First-principles data

Calculations on an N(Si)2 dangling-bond defect near the Si(001)/Si4O5N2 interface (3.7 Å into the amorphous Si4O5N2 from interface 2, total charge 0, reaction: N• + H2 → N-H + H) with LC-ωPBE (remark: one path at one site in one model; not checked against measurements) yield an energy of the final state relative to the neutral dangling bond alone and H2 in the gas of -0.59 eV and a reaction energy from separated reactants to separated products of -0.69 eV. Calculations on brookite TiO2 with 4 Y for Ti and 2 O vacancies in 8 formula units (lowest arrangement found, stress-free) with DFT-PBEsol (remark: the same calculation in r2SCAN+rVV10 missed its lab check; the rutile cell is probably only metastable; the brookite cell is probably only metastable; the brookite cell is partly reconstructed; these methods wrongly put other TiO2 phases below rutile; the brookite cell's phonons weren't tested) yield an energy relative to the rutile phase of -140.4 meV per formula unit. With rev-vdW-DF2, we obtain for the reaction CoH(PF3)2* → Co(PF3)2* + H* on Co(0001) (remark: this method puts whole depositions too far uphill; a bond is so stretched that an adsorbate may be little more than its pieces; a ligand is bound by another atom than usual) a reaction energy (each species adsorbed separately) of -0.36 eV. Calculations on an isolated neutral B–Cl atom pair (lowest-energy electronic solution found, head-on encounter, energy as ECM) with scalar-relativistic LDA (remark: not checked against measurements) yield a distance of closest approach (at 1 eV) of 1.215 Å, a distance of closest approach (at 3 eV) of 1.176 Å, a distance of closest approach (at 10 eV) of 1.080 Å, a distance of closest approach (at 30 eV) of 0.931 Å, a distance of closest approach (at 100 eV) of 0.699 Å and a distance of closest approach (at 300 eV) of 0.4675 Å. Calculations on the reaction 1/2 F2(g) → F(surface) on F adsorbed on clean Al(110), coverage 13.3 nm⁻² (cell area 0.90 nm²) with rev-vdW-DF2//r2SCAN+rVV10 (remark: r2SCAN+rVV10 missed its lab check; a rebuilt layer, which a real surface needn't reach) yield a mean reaction energy (from zero up to this coverage) of -4.58 eV and a mean reaction energy (from 8.9 per nm² up to this coverage) of -4.65 eV. With r2SCAN molecular dynamics, we obtain for one impact of a neutral 14 eV Ar atom on graphite (0001) (incidence angle 60° from the surface normal, impact parameters 1.74 and 1.03 Å to two top-layer C atoms, slab at 0 K, depth measured from the topmost host atom, positive inward) (remark: one trajectory, not a mean) a depth of the projectile (at 1.3 fs) of -3.45 Å, a depth of the projectile (at 9.2 fs) of -3.12 Å, a depth of the projectile (at 17.1 fs) of -2.80 Å, a depth of the projectile (at 25.1 fs) of -2.49 Å, a depth of the projectile (at 33.3 fs) of -2.20 Å and a depth of the projectile (at 41.9 fs) of -2.00 Å. Calculations on phosphorus atom in place of scandium at the Σ5 [001](210) symmetric tilt grain boundary in L12 Al3Sc (energetically preferred site, 1.12 nm² of boundary area per solute atom) with DFT-r2SCAN yield a shortest P-Al distance from the solute of 2.54 Å, a shortest P-Sc distance from the solute of 2.75 Å, a Bader charge of the P solute of -2.40 e and a Voronoi volume of the P solute of 16.5 Å³. Calculations on β-Ga2O3 (C2/m) with Nb on 2.5% of the Ga sites (9.5×10²⁰ cm⁻³) (periodic array of neutral dopants, site beside 6 O, at the undoped r2SCAN lattice, site symmetry m, no spin-orbit coupling) with DFT-r2SCAN (remark: not checked against measurements; dopant states pin the Fermi level, so the carrier count is an estimate) yield a mean energy of the lowest majority-spin Nb d level in the conduction band (above the valence band edge) of 3.82 eV, a bottom of the lowest majority-spin Nb d level in the conduction band (above the valence band edge) of 3.81 eV, a top of the lowest majority-spin Nb d level in the conduction band (above the valence band edge) of 3.82 eV, a filling of the lowest majority-spin Nb d level in the conduction band of 23 % and a share on Nb of the lowest majority-spin Nb d level in the conduction band of 76 %.